crystal  space group  case  method  remark  result
intermetallic MgTiRhPt  #111  -  DFT-r2SCAN  -  D_calc 10.15 g/cc; mean distance to the closest neighbouring atom 2.626 Å; lattice constant a 6.312 Å; c-axis lattice parameter 6.076 Å; mean interatomic distance between titanium and its 14 nearest neighbouring atoms 2.872 Å
francium manganese bromide (FrMnBr3)  #194  (10-10) facet, 6.6 Å thin film  DFT-PBEsol  not the ground state  E_surf 0.10 J/m2